Calculated properties

| Compound | Space group | System | Theory | Remark | Result |
|---|---|---|---|---|---|
| gaseous CH2FCHF | - | name: 1,2-difluoroethyl radical | PBE0-D3(BJ)//ωB97X-D3(BJ) | not checked against measurements | vertical ionization energy 9.60 eV; vertical electron affinity 0.18 eV; adiabatic electron affinity (the anion is in loosely held pieces) 1.90 eV; anion vertical detachment energy (the anion is in loosely held pieces) 4.02 eV |
| cation–anion codoped Pca2₁ Hf0.5Zr0.5O2 (V on 6.25% of cation sites, N on 3.12% of anion sites) | - | zero stress, single Hf15Zr15V2O62N2 SQS cell, homogeneous polarization switching with polar and spacer layers interchanged | r²SCAN | not checked against measurements; another path to the same state is lower | switching barrier 45.3 meV per formula unit |
| monoclinic hafnium(IV) oxide | - | interstitial cobalt atom (Co_i), M_tot = 2 μ_B at q = +1, M_tot = 1 μ_B at q = 0, metastable state at q = 0 | HISS | the host also self-traps holes; such values missed their lab check | emission width at 0 K (hole capture at charge 0) 0.46 eV |
| bare β-phase Si3N4 (0001) surface | - | reaction HfCl3* → HfCl2* + Cl* (further dissociation; following HfCl4 → HfCl3* + Cl*; the grafted Hf is bonded to three N of the surface), periodic surface cell, 1.50 nm² | transition-state theory on r2SCAN+rVV10 | not checked against measurements | log10 of the rate constant of crossing the barrier in s⁻¹ (100 °C) 3.3; log10 of the rate constant of crossing the barrier in s⁻¹ (200 °C) 5.2; log10 of the rate constant of crossing the barrier in s⁻¹ (300 °C) 6.5; log10 of the rate constant of crossing the barrier in s⁻¹ (400 °C) 7.4 |
| gas-phase reaction VCp2 + H2O → VCp(OH) + CpH | - | - | PBE0-D3(BJ) | not checked against measurements; the saddle lies below the separated products; the barrier from the reactants' complex may be much higher | activation enthalpy at 298 K (one step, from separated reactants) 102.5 kJ/mol; activation entropy at 298 K and 1 bar (one step, from separated reactants) -118 J/(mol K) |
| chlorine incorporated in place of oxygen in an amorphous oxide of In, Ga and Zn in the atomic ratio 3:2:1 | - | O site originally coordinated by Ga (1.84 Å) and two In (2.08, 2.11 Å), E_F at the CBM, referenced to ½Cl2 and ½O2 | HSE06 (relaxed in HSE06) | a learned potential made the glass; not checked against measurements; one site in one model; the ion has left its site, so it's more like an interstitial near a neutral vacancy | formation energy (charge -1) 4.04 eV |
| SiHN(CH3)2 adsorbed on Si-terminated C49-TiSi2(021) (axes a < c < b) | - | - | rev-vdW-DF2 | - | net Bader charge on the adsorbate -0.36 e; work function change on adsorption (one adsorbate per 1.36 nm²) -0.75 eV; highest harmonic wavenumber of the adsorbate 3017 cm-1 |
| 0.25 ML O(fcc)/Ir(111)-(2×2) | - | F atom (bonded to N; one of 3 alike) of intact adsorbed NF3, adsorbed at an areal density of 0.98/nm² | r2SCAN+rVV10 | at best metastable, as a reacted form is lower | bond length F-N 1.39 Å; height above the adsorbate-free surface's top heavy atom 1.6 Å |
| gaseous AgCl(PMe3)⁻ | - | doublet, anion of: chloro(trimethylphosphine)silver | ωB97X-D3(BJ) | the ion is at best metastable | Hirshfeld charge on the Ag atom -0.37 e; Hirshfeld charge on the Cl atom -0.58 e; Hirshfeld charge on the trimethylphosphine ligand -0.05 e; Hirshfeld spin population on the Ag atom 0.87; Hirshfeld spin population on the Cl atom 0.03; Hirshfeld spin population on the trimethylphosphine ligand 0.10 |
| F dopant at the O site of amorphous In-Ga-O with cation ratio In:Ga = 1:5 | - | - | r²SCAN | a learned potential made the glass; not checked against measurements | standard deviation over sites of the reaction energy of filling the O vacancy (from ½F2, charge 0 when empty and +1 when filled, Fermi level at the conduction band minimum) 0.39 eV; standard deviation over sites of the reaction energy of filling the O vacancy (from ½F2, charge +2 when empty and +1 when filled, Fermi level at the conduction band minimum) 0.60 eV |
| wurtzite gallium mononitride | #186 | interstitial magnesium atom (Mg_i), defects of charge +2, no scattering by free electrons or holes, mean over crystal directions | r2SCAN + T-matrix and Boltzmann transport | this method missed its lab check on dopants that give free carriers; the defect's scattering is probably a little low | threshold defect concentration (lowering the lattice thermal conductivity at 300 K by 10%) 5.5e+18 cm⁻³; threshold defect concentration (lowering the lattice thermal conductivity at 300 K by 50%) 1e+20 cm⁻³ |
| the gas-phase dissociation TaCl5(PMe3)⁺ → TaCl4(PMe3) + Cl⁺ | - | - | ωB97M-V//ωB97X-D3(BJ) | not checked against measurements | dissociation energy at 0 K 7.72 eV |